DFT results

| compound | space group | case | method | remark | result |
|---|---|---|---|---|---|
| ordered Hf0.5Zr0.5N | Pmmn | neutral Zr vacancy (VZr), 32-atom cell | r²SCAN | - | density of states within about 0.4 eV of the Fermi energy 0.259 states/eV per atom |
| ordered Y2Co2In0.5Ga0.5 | P4/m | - | HISS | doubtful: it relaxed to a cell whose proportions differ from the given one's by over 8% | density of states within about 0.4 eV of the Fermi energy 0.297 states/eV per atom; degree of spin polarisation around EF 25.79 %; largest local magnetic moment (spin contribution) 1.831 μB; ΔE_mix vs. P4/mbm Y2Co2In and P4/mbm Y2Co2Ga -32.74 meV per atom |
| AuPt | P6_3/mmc | - | MVS | - | density of states within about 0.4 eV of the Fermi energy 0.531 states/eV per atom |
| pyrite-type ruthenium(IV) oxide | - | Ru-site Sc (ScRu), 1 in 8 | GGA-PBEsol | - | density of states within about 0.4 eV of the Fermi energy 0.575 states/eV per atom |
| CuGe2P3 | Imm2 | neutral Cu vacancy, 30-atom cell | DFT-LDA | - | density of states within about 0.4 eV of the Fermi energy 0.129 states/eV per atom |
| Ca3Pt2Rh2Ge4 | Immm | - | r2SCAN+D3(BJ)-ATM | - | density of states within about 0.4 eV of the Fermi energy 0.376 states/eV per atom |
| indium(I) sulfide | R-3m | In-site Cd (CdIn) (3-fold site), 1 in 16 | HSE | - | density of states within about 0.4 eV of the Fermi energy 0.243 states/eV per atom |
| MoTi2ZrN2 | P2/m | - | GGA-PBEsol | - | density of states within about 0.4 eV of the Fermi energy 0.505 states/eV per atom |
| L21 AlCu2Ti | - | - | HSE | - | density of states within about 0.4 eV of the Fermi energy 0.317 states/eV per atom |
| Co3CuAl4 | P2/m | Pt substituting for Cu, 1 in 4 | r2SCAN+rVV10 | - | density of states within about 0.4 eV of the Fermi energy 0.476 states/eV per atom |
| Hf3Si2 | P4/mbm | Hf-site Fe (FeHf) (6-fold site), 1 in 18 | DFT-LDA | - | density of states within about 0.4 eV of the Fermi energy 0.648 states/eV per atom; degree of spin polarisation around EF -0.73 %; total spin moment ms of the cell 1.355 μB; largest local magnetic moment (spin contribution) 1.774 μB |
| Ga2In2Mg | P4/mbm | - | r2SCAN+D3(BJ)-ATM+SOC | - | density of states within about 0.4 eV of the Fermi energy 0.412 states/eV per atom |
| beta-SnLi | - | neutral Sn vacancy (VSn) (site 1 of 2), 24-atom cell | GGA-PBEsol | - | density of states within about 0.4 eV of the Fermi energy 0.318 states/eV per atom |
| Cu3MgSr3 | P2_1/m | - | r²SCAN | - | density of states within about 0.4 eV of the Fermi energy 0.573 states/eV per atom |
| Ir4NbY2Si3 | P-4m2 | Si-site As (AsSi) (5-fold site), 1 in 12 | HISS | - | density of states within about 0.4 eV of the Fermi energy 0.430 states/eV per atom |
| NiPt3Se8 | R-3m | Se-site Cl (ClSe) (next to 3 Pt), 1 in 32 | OFR2 | - | density of states within about 0.4 eV of the Fermi energy 0.279 states/eV per atom |
| ordered Hf0.5Zr0.5Al2 | F-43m | - | HISS | - | density of states within about 0.4 eV of the Fermi energy 0.229 states/eV per atom |
| AlB3P2As2 | P3m1 | - | WC | - | density of states within about 0.4 eV of the Fermi energy 0.149 states/eV per atom |
| PdPt5Ge2Si | Cm | - | r2SCAN+D3(BJ) | - | density of states within about 0.4 eV of the Fermi energy 0.203 states/eV per atom |
| Sr2Pd3ZnAl2Ga2 | I212121 | - | HSE | - | density of states within about 0.4 eV of the Fermi energy 0.446 states/eV per atom; ΔE_mix vs. P-4m2 Sr2Pd3ZnGa4 and P-4m2 Sr2Pd3ZnAl4 0.058 meV per atom |
| Ti3Ni2AgAl15 | Cm | - | v2-sregTM | - | density of states within about 0.4 eV of the Fermi energy 0.503 states/eV per atom |
| nickel monosilicide | Pmmn | - | GGA-PBEsol | - | density of states within about 0.4 eV of the Fermi energy 0.278 states/eV per atom |
| Nb2TaN3 | P-3m1 | - | SG4 | - | density of states within about 0.4 eV of the Fermi energy 0.204 states/eV per atom |
| rock-salt cadmium(II) oxide | - | O-site C (CO), 1 in 16 | WC | doubtful: the average over energy may be far from the value at the Fermi level itself, and can even change the other way | density of states within about 0.4 eV of the Fermi energy 0.257 states/eV per atom |
| MgMn2Pd5 | C2/m | Cd substituting for Pd (next to 2 Mg, 4 Mn and 6 Pd), 1 in 20 | HSE | - | density of states within about 0.4 eV of the Fermi energy 0.257 states/eV per atom; total spin moment ms of the cell 0.095 μB; largest local magnetic moment (spin contribution) 4.440 μB |
| Pd7W | I4/mmm | Pd-site Au (AuPd) (next to 8 Pd and 4 W), 1 in 28 | r2SCAN+SOC | - | density of states within about 0.4 eV of the Fermi energy 0.769 states/eV per atom |
| L12 Pt3Mn | - | Mn-site Al (AlMn), 1 in 8 | DFT-LDA | - | density of states within about 0.4 eV of the Fermi energy 0.787 states/eV per atom; degree of spin polarisation around EF 36.81 %; total spin moment ms of the cell 28.56 μB; largest local magnetic moment (spin contribution) 3.633 μB |
| VHf2N3 | P-3m1 | vanadium-site Ta (Ta_V), 1 in 4 | GGA-PBEsol | doubtful | density of states within about 0.4 eV of the Fermi energy 0.447 states/eV per atom |
| Ba3YHf2O9 | P-3m1 | - | r²SCAN | - | density of states within about 0.4 eV of the Fermi energy 0.689 states/eV per atom |
| cubic potassium copper trifluoride | - | F-site Cl (ClF), 8.33% Cl | r²SCAN | - | density of states within about 0.4 eV of the Fermi energy 0.331 states/eV per atom |
| Pd9TiMg2 | P4/mmm | - | HSE | - | density of states within about 0.4 eV of the Fermi energy 0.594 states/eV per atom |
| NbTa4Ge | Amm2 | - | GGA-PBEsol | - | density of states within about 0.4 eV of the Fermi energy 0.795 states/eV per atom; ΔE_mix vs. Cmmm Nb5Ge and Cmmm Ta5Ge 1.217 meV per atom |